The (001) surface of Ca5Au2 [C2/c] (3.8 Å film) was studied in PBEsol, where its work function φ equals 2.7 eV.

Within LDA, Bi on the Se site (Bi_Se) (site 1 of 2) in a sheet of Sb₂Se₃ (1 in 18) (remark: doubtful: the result may have an error that comes from the set-up or the analysis) is found to have a work function φ of 4.6 eV.

A neutral Se vacancy (V_Se) in a sheet of Sn₃S₄Se₂ (36-atom cell) was studied in PBEsol (remark: doubtful), where its work function φ equals 4.9 eV.

Within mBEEF, the (10-10) surface of NbMo2 [P-3m1] (15.5 Å film) is found to have a work function φ of 3.9 eV.

A (010) slab of CaAgGe₂ (about 8 Å thick (on the ordered crystal's own axes), with Au for the outermost Ag) was studied in HISS, where its work function φ equals 4.2 eV.

Within HSE06, the (112̄0) surface plane of YScO₂ [No. 166] (10.6 Å film) is found to have a work function φ of 2.3 eV.

The (110) surface plane of YScRhPt [No. 99] (9.4 Å film) was studied in LDA, where its work function φ equals 3.9 eV.

The (001) surface plane of Ba₂Mg₂ScBi₄ [No. 12] (7.2 Å film) was studied in HSE06, where its work function φ equals 3.0 eV.